DFT results

According to r2SCAN, a Ga atom (neighbours O at 1.85, 1.85 and 1.85 Å; H at 1.65 Å; nearest metal Zn at 3.03 Å; 1.65 Å from the defect) at an O vacancy holding one H (charge +1; as H on metal; the missing O was bonded to 2 Ga and 1 Zn; nearest metals Ga at 1.8 Å, Zn at 1.8 Å, Ga at 2.9 Å, Zn at 3.8 Å and Ga at 3.9 Å) in amorphous InGaZnO4 (remark: not checked against measurements; a learned potential made the glass; without the cell's charged background, about 0.2 eV higher per unit of positive charge; with the core hole its sign may differ) has an initial-state Ga 1s binding-energy shift (relative to its element's mean in the defect-free film) of 0.68 eV and an initial-state Ga 1s binding-energy shift (relative to the same atom without the defect) of 0.57 eV. At the r2SCAN level, a Ga atom (bonded to 4 O; 3.57 Å from the defect) at an O vacancy (charge +2; the missing O was bonded to 2 Ga and 1 Zn; nearest metals Zn at 1.6 Å, Ga at 2.4 Å, Ga at 2.7 Å, Zn at 3.5 Å and Ga at 3.5 Å) in amorphous oxide with a metal composition of In:Ga:Zn = 2:3:1 (remark: not checked against measurements; a learned potential made the glass; without the cell's charged background, about 0.2 eV higher per unit of positive charge; with the core hole its sign may differ) shows an initial-state Ga 1s binding-energy shift (relative to its element's mean in the defect-free film) of -0.12 eV and an initial-state Ga 1s binding-energy shift (relative to the same atom without the defect) of 0.00 eV. According to r2SCAN, a Ga atom (with a share of the trapped electrons; neighbours O at 1.87, 1.89 and 2.08 Å; nearest metal Ga at 2.52 Å; 1.71 Å from the defect) at an O vacancy (charge 0; the missing O was bonded to 3 Ga; nearest metals Ga at 1.6 Å, Ga at 1.7 Å, Ga at 2.4 Å, Ga at 2.8 Å and Ga at 3.2 Å) in amorphous oxide with a metal composition of In:Ga:Zn = 1:4:1 (remark: not checked against measurements; a learned potential made the glass; with the core hole its sign may differ) has an initial-state Ga 1s binding-energy shift (relative to its element's mean in the defect-free film) of 0.28 eV and an initial-state Ga 1s binding-energy shift (relative to the same atom without the defect) of 0.04 eV. At the r2SCAN level, a Ga atom (bonded to 3 O and 1 H; to 4 O without the defect; 1.74 Å from the defect) at an O vacancy holding two H (charge +2; as one H on metal and a hydroxyl; the missing O was bonded to 2 Ga and 1 Zn; nearest metals Ga at 1.9 Å, Ga at 2.0 Å, Zn at 2.9 Å, Ga at 3.3 Å and Ga at 3.3 Å) in amorphous oxide with a metal composition of In:Ga:Zn = 1:3:2 (remark: not checked against measurements; a learned potential made the glass; without the cell's charged background, about 0.2 eV higher per unit of positive charge; with the core hole its sign may differ) shows an initial-state Ga 1s binding-energy shift (relative to its element's mean in the defect-free film) of 0.82 eV and an initial-state Ga 1s binding-energy shift (relative to the same atom without the defect) of 1.01 eV. According to r2SCAN, a Ga atom (neighbours O at 1.86, 1.87, 1.91, 1.92 and 2.18 Å; nearest metal Zn at 2.85 Å; 2.5 Å from the defect) at interstitial H (charge +1; as a hydroxyl; nearest metals Zn at 2.4 Å, Ga at 2.5 Å, In at 2.6 Å, In at 2.7 Å and In at 2.7 Å) in amorphous oxide with a metal composition of In:Ga:Zn = 2:1:1 (remark: not checked against measurements; a learned potential made the glass; without the cell's charged background, about 0.2 eV higher per unit of positive charge; with the core hole its sign may differ) has an initial-state Ga 1s binding-energy shift (relative to its element's mean in the defect-free film) of 0.14 eV and an initial-state Ga 1s binding-energy shift (relative to the same atom without the defect) of 0.37 eV. According to r2SCAN, a Ga atom (bonded to 4 O; 4.00 Å from the defect) at an O vacancy (charge 0; the missing O was bonded to 3 Ga; nearest metals Ga at 1.2 Å, Ga at 1.9 Å, Ga at 2.5 Å, Ga at 3.3 Å and Ga at 3.4 Å) in a-Ga2O3 (remark: not checked against measurements; a learned potential made the glass; includes a lasting rearrangement of the glass; with the core hole its sign may differ) has an initial-state Ga 1s binding-energy shift (relative to its element's mean in the defect-free film) of 0.17 eV and an initial-state Ga 1s binding-energy shift (relative to the same atom without the defect) of 0.21 eV. At the r2SCAN level, a Ga atom (bonded to 5 O; 2.79 Å from the defect) at an O vacancy holding one H (charge -1; as H on metal; the missing O was bonded to 1 Ga and 3 Zn; nearest metals Zn at 1.7 Å, Zn at 1.8 Å, Zn at 2.3 Å, Ga at 2.8 Å and In at 3.5 Å) in amorphous In-Ga-Zn oxide (In:Ga:Zn = 1:2:1) (remark: not checked against measurements; a learned potential made the glass; metals trap two of the electrons, and in HSE06 such forms are almost never as stable as charge +1; without the cell's charged background, about 0.2 eV higher per unit of positive charge; with the core hole its sign may differ) shows an initial-state Ga 1s binding-energy shift (relative to its element's mean in the defect-free film) of -0.01 eV and an initial-state Ga 1s binding-energy shift (relative to the same atom without the defect) of 0.55 eV. According to r2SCAN, a Ga atom (bonded to 4 O; 3.57 Å from the defect) at an O vacancy holding one H (charge -1; as H on metal; the missing O was bonded to 1 Ga and 2 Zn; nearest metals Zn at 1.8 Å, Zn at 2.1 Å, Zn at 2.7 Å, Zn at 2.7 Å and Ga at 2.9 Å) in amorphous oxide of Ga and Zn in the atomic ratio 1:5 (remark: not checked against measurements; a learned potential made the glass; metals trap two of the electrons, and in HSE06 such forms are almost never as stable as charge +1; without the cell's charged background, about 0.2 eV higher per unit of positive charge; with the core hole its sign may differ) has an initial-state Ga 1s binding-energy shift (relative to its element's mean in the defect-free film) of -0.38 eV and an initial-state Ga 1s binding-energy shift (relative to the same atom without the defect) of 0.06 eV. According to r2SCAN, a Ga atom (neighbours O at 1.79, 1.87, 1.87, 2.03 and 2.22 Å; nearest metal Ga at 3.11 Å) in amorphous oxide of Ga and Zn in the atomic ratio 5:1 (no defects, quench #1) (remark: not checked against measurements; a learned potential made the glass) has an initial-state Ga 1s binding-energy shift (relative to its element's mean in the defect-free film) of -0.40 eV. At the r2SCAN level, a Ga atom (bonded to 4 O; 3.35 Å from the defect) at interstitial H (charge -1; as H on metal; nearest metals Ga at 1.5 Å, Ga at 2.8 Å, Ga at 3.1 Å, Ga at 3.3 Å and In at 3.4 Å) in amorphous In-Ga oxide (In:Ga = 1:5) (remark: not checked against measurements; a learned potential made the glass; usually not the lowest form at this charge; without the cell's charged background, about 0.2 eV higher per unit of positive charge; with the core hole its sign may differ) shows an initial-state Ga 1s binding-energy shift (relative to its element's mean in the defect-free film) of 0.00 eV and an initial-state Ga 1s binding-energy shift (relative to the same atom without the defect) of -0.01 eV. At the r2SCAN level, a Ga atom (neighbours O at 1.79, 1.85 and 1.87 Å; H at 1.65 Å; nearest metal Ga at 2.83 Å; 1.65 Å from the defect) at an O vacancy holding two H (charge +2; as one H on metal and a hydroxyl; the missing O was bonded to 1 In and 2 Ga; nearest metals In at 2.0 Å, Ga at 2.2 Å, Ga at 2.2 Å, Ga at 3.2 Å and In at 3.3 Å) in amorphous oxide of In and Ga in the atomic ratio 1:1 (remark: not checked against measurements; a learned potential made the glass; the structure isn't a minimum in HSE06; without the cell's charged background, about 0.2 eV higher per unit of positive charge; with the core hole its sign may differ) shows an initial-state Ga 1s binding-energy shift (relative to its element's mean in the defect-free film) of 0.30 eV and an initial-state Ga 1s binding-energy shift (relative to the same atom without the defect) of 0.28 eV. According to r2SCAN, a Ga atom (with a share of the trapped electrons; neighbours O at 1.88, 1.95 and 1.98 Å; nearest metal In at 2.60 Å; 2.37 Å from the defect) at interstitial H (charge -1; as a hydroxyl; nearest metals Ga at 2.4 Å, In at 2.7 Å, In at 2.8 Å, In at 2.8 Å and In at 3.2 Å) in amorphous oxide of In and Ga in the atomic ratio 2:1 (remark: not checked against measurements; a learned potential made the glass; it may ionize in a larger cell; metals trap two of the electrons, and in HSE06 such forms are almost never as stable as charge +1; without the cell's charged background, about 0.2 eV higher per unit of positive charge; with the core hole its sign may differ) has an initial-state Ga 1s binding-energy shift (relative to its element's mean in the defect-free film) of 0.32 eV and an initial-state Ga 1s binding-energy shift (relative to the same atom without the defect) of 0.44 eV. According to r2SCAN, a Ga atom (bonded to 5 O; 3.65 Å from the defect) at interstitial H (charge +1; as a hydroxyl; nearest metals Zn at 2.3 Å, Zn at 2.5 Å, In at 2.7 Å, Ga at 2.9 Å and Ga at 3.0 Å) in amorphous oxide with a metal composition of In:Ga:Zn = 2:2:1 (remark: not checked against measurements; a learned potential made the glass; includes a lasting rearrangement of the glass; without the cell's charged background, about 0.2 eV higher per unit of positive charge; with the core hole its sign may differ) has an initial-state Ga 1s binding-energy shift (relative to its element's mean in the defect-free film) of 0.23 eV and an initial-state Ga 1s binding-energy shift (relative to the same atom without the defect) of 0.06 eV. According to r2SCAN, a Ga atom (bonded to 4 O; 3.00 Å from the defect) at an O vacancy (charge +2; the missing O was bonded to 1 In and 2 Ga; nearest metals In at 2.2 Å, Ga at 3.0 Å, Ga at 3.0 Å, Zn at 3.1 Å and Ga at 3.4 Å) in amorphous oxide with a metal composition of In:Ga:Zn = 1:1:2 (remark: not checked against measurements; a learned potential made the glass; without the cell's charged background, about 0.2 eV higher per unit of positive charge; with the core hole its sign may differ) has an initial-state Ga 1s binding-energy shift (relative to its element's mean in the defect-free film) of 0.36 eV and an initial-state Ga 1s binding-energy shift (relative to the same atom without the defect) of 0.60 eV. According to r2SCAN, a Ga atom (neighbours O at 1.83, 1.84, 1.84 and 1.88 Å; nearest metal Ga at 3.17 Å) in amorphous oxide of Ga and Zn in the atomic ratio 2:1 (no defects, quench #2) (remark: not checked against measurements; a learned potential made the glass) has an initial-state Ga 1s binding-energy shift (relative to its element's mean in the defect-free film) of 0.25 eV. According to r2SCAN, a Ga atom (bonded to 4 O; 3.70 Å from the defect) at an O vacancy (charge 0; the missing O was bonded to 1 In and 2 Ga; nearest metals Ga at 1.6 Å, Ga at 1.8 Å, In at 2.2 Å, Ga at 3.2 Å and Ga at 3.5 Å) in amorphous oxide of In and Ga in the atomic ratio 1:2 (remark: not checked against measurements; a learned potential made the glass; with the core hole its sign may differ) has an initial-state Ga 1s binding-energy shift (relative to its element's mean in the defect-free film) of -0.03 eV and an initial-state Ga 1s binding-energy shift (relative to the same atom without the defect) of -0.12 eV.